wurtzite ZnTe(10-10) surface (space group P63mc, hexagonal), film thickness 3.7 Å by PBEsol -> mean distance to the closest neighbouring atom 2.558 angstrom, extent of the slab's atomic coordinates along the surface normal 1.874 angstrom, minimum interatomic distance 2.558 angstrom
ZrCS(010) surface (space group C2/m, monoclinic), film thickness 3.6 Å by PBE -> mean distance to the closest neighbouring atom 2.017 angstrom, extent of the slab's atomic coordinates along the surface normal 3.502 angstrom, minimum interatomic distance 1.363 angstrom
NbP(110) surface (space group I41md, tetragonal), film thickness 4.7 Å by PBEsol -> mean distance to the closest neighbouring atom 2.484 angstrom, extent of the slab's atomic coordinates along the surface normal 3.772 angstrom, minimum interatomic distance 2.451 angstrom
SnCu2Ag(010) surface (space group P21/m, monoclinic), film thickness 6.5 Å by LDA -> mean distance to the closest neighbouring atom 2.603 angstrom, extent of the slab's atomic coordinates along the surface normal 4.742 angstrom, minimum interatomic distance 2.488 angstrom
epsilon-FeSi(001) surface (space group P213, cubic), film thickness 6.6 Å by r2SCAN -> mean distance to the closest neighbouring atom 2.305 angstrom, extent of the slab's atomic coordinates along the surface normal 5.412 angstrom, minimum interatomic distance 2.269 angstrom
Mg2SO (space group P4/mmm), (110) surface, 4.9 Å film by PBE -> mean distance to the closest neighbouring atom 2.201 angstrom, extent of the slab's atomic coordinates along the surface normal 3.248 angstrom, minimum interatomic distance 1.962 angstrom
ordered Sc0.5In0.5N(010) surface (space group C2/m, monoclinic), film thickness 4.8 Å by PBEsol -> mean distance to the closest neighbouring atom 2.180 angstrom, extent of the slab's atomic coordinates along the surface normal 3.329 angstrom, minimum interatomic distance 2.037 angstrom
CoC2N2S2 (space group C2/m, monoclinic), 2D slab, 2-layer slab by r2SCAN+rVV10 -> mean distance to the closest neighbouring atom 1.400 angstrom, thickness excluding van der Waals radii 8.773 angstrom, average interlayer spacing 5.763 angstrom
zircon-type VLaO4(110) surface, film thickness 10.5 Å by r2SCAN -> mean distance to the closest neighbouring atom 1.833 angstrom, extent of the slab's atomic coordinates along the surface normal 9.809 angstrom, minimum interatomic distance 1.693 angstrom
corundum-type In2O3(0001) surface (space group R-3c, rhombohedral), film thickness 4.8 Å by PBEsol -> mean distance to the closest neighbouring atom 2.032 angstrom, extent of the slab's atomic coordinates along the surface normal 3.123 angstrom, minimum interatomic distance 2.000 angstrom
CdPbSSe(11-20) surface (space group R3m, rhombohedral), film thickness 4.2 Å by PBE -> mean distance to the closest neighbouring atom 2.557 angstrom, extent of the slab's atomic coordinates along the surface normal 1.982 angstrom, minimum interatomic distance 2.449 angstrom
PbSnBr6 (space group R3), sheet, 1 layer by PBE+D3(BJ) -> mean distance to the closest neighbouring atom 2.693 angstrom, thickness excluding van der Waals radii 3.123 angstrom, lattice constant a 7.196 angstrom
GaIn2Sb3(100) surface (space group I-4m2, tetragonal), film thickness 4.6 Å by PBE -> mean distance to the closest neighbouring atom 2.744 angstrom, extent of the slab's atomic coordinates along the surface normal 3.273 angstrom, minimum interatomic distance 2.648 angstrom
TiW4 (space group Fmmm), (010) surface, 4.5 Å film by PBEsol -> mean distance to the closest neighbouring atom 2.593 angstrom, extent of the slab's atomic coordinates along the surface normal 2.256 angstrom, minimum interatomic distance 2.535 angstrom
Mo2WN3(11-20) surface (space group P-6m2, hexagonal), film thickness 4.3 Å by PBEsol -> mean distance to the closest neighbouring atom 2.067 angstrom, extent of the slab's atomic coordinates along the surface normal 2.686 angstrom, minimum interatomic distance 2.030 angstrom
NiPt3S4(110) surface (space group Pmmm, orthorhombic), film thickness 14.9 Å by PBE -> mean distance to the closest neighbouring atom 2.253 angstrom, extent of the slab's atomic coordinates along the surface normal 13.47 angstrom, minimum interatomic distance 2.105 angstrom
InSbSTe2 (space group R3m, rhombohedral), 2D slab, 1 layer thick by PBE+D3(BJ) -> mean distance to the closest neighbouring atom 2.846 angstrom, thickness excluding van der Waals radii 6.821 angstrom, lattice constant a 4.148 angstrom
AlGa2Sb3(11-20) surface (space group P3m1, trigonal), film thickness 8.8 Å by r2SCAN -> mean distance to the closest neighbouring atom 2.649 angstrom, extent of the slab's atomic coordinates along the surface normal 7.155 angstrom, minimum interatomic distance 2.632 angstrom
ordered FeSe0.75S0.25, 2D slab by PBE (remark: doubtful) -> mean distance to the closest neighbouring atom 2.213 angstrom, thickness excluding van der Waals radii 2.785 angstrom, lattice constant a 5.173 angstrom, average distance from S to its 4 nearest neighbors 2.157 angstrom, average distance from Se to its 4 nearest neighbors 2.307 angstrom
VB(110) surface (space group Fm-3m, cubic), film thickness 9.1 Å by PBE -> mean distance to the closest neighbouring atom 2.105 angstrom, extent of the slab's atomic coordinates along the surface normal 7.701 angstrom, minimum interatomic distance 2.040 angstrom
Nb2WMo2 (space group C2/m), (001) surface, 8.2 Å film by PBEsol -> mean distance to the closest neighbouring atom 2.615 angstrom, extent of the slab's atomic coordinates along the surface normal 7.025 angstrom, minimum interatomic distance 2.442 angstrom
rhombohedral Bi2Se3 (space group R-3m), sheet, 1 layer by PBE+D3(BJ) -> mean distance to the closest neighbouring atom 2.901 angstrom, thickness excluding van der Waals radii 7.042 angstrom, lattice constant a 4.124 angstrom
C49 TiSi2(100) surface, film thickness 5.3 Å by PBEsol -> mean distance to the closest neighbouring atom 2.502 angstrom, extent of the slab's atomic coordinates along the surface normal 3.966 angstrom, minimum interatomic distance 2.445 angstrom
As (space group Cmce, orthorhombic), 2D slab, 5-layer slab by r2SCAN+D3(BJ) -> mean distance to the closest neighbouring atom 2.470 angstrom, thickness excluding van der Waals radii 24.53 angstrom, average interlayer spacing 5.537 angstrom
Cu2Ni(100) surface (space group Immm, orthorhombic), film thickness 5.0 Å by PBEsol -> mean distance to the closest neighbouring atom 2.408 angstrom, extent of the slab's atomic coordinates along the surface normal 3.610 angstrom, minimum interatomic distance 2.369 angstrom
ZrSe2 (space group P63/mmc, hexagonal), 2D slab, 3-layer slab by PBE+D3(BJ) -> mean distance to the closest neighbouring atom 2.707 angstrom, thickness excluding van der Waals radii 16.15 angstrom, average interlayer spacing 6.382 angstrom
TaLuO4(001) surface (space group P2/c, monoclinic), film thickness 7.9 Å by PBE -> mean distance to the closest neighbouring atom 1.948 angstrom, extent of the slab's atomic coordinates along the surface normal 7.043 angstrom, minimum interatomic distance 1.844 angstrom
TaVO4(010) surface (space group Cmmm, orthorhombic), film thickness 13.5 Å by PBE -> mean distance to the closest neighbouring atom 1.973 angstrom, extent of the slab's atomic coordinates along the surface normal 12.81 angstrom, minimum interatomic distance 1.927 angstrom
1T-HfSe2, 2D slab, 1 layer thick by r2SCAN+D3(BJ) -> mean distance to the closest neighbouring atom 2.666 angstrom, thickness excluding van der Waals radii 3.106 angstrom, lattice constant a 3.752 angstrom
huebnerite WMnO4(001) surface, film thickness 10.0 Å by PBEsol -> mean distance to the closest neighbouring atom 1.861 angstrom, extent of the slab's atomic coordinates along the surface normal 9.469 angstrom, minimum interatomic distance 1.779 angstrom
RuB2 (space group Pmmn), (100) surface, 11.4 Å film by PBEsol -> mean distance to the closest neighbouring atom 1.897 angstrom, extent of the slab's atomic coordinates along the surface normal 9.832 angstrom, minimum interatomic distance 1.705 angstrom
ε-GaTe, 2D slab, 2-layer slab by PBE+D3(BJ) -> mean distance to the closest neighbouring atom 2.563 angstrom, thickness excluding van der Waals radii 13.29 angstrom, average interlayer spacing 8.289 angstrom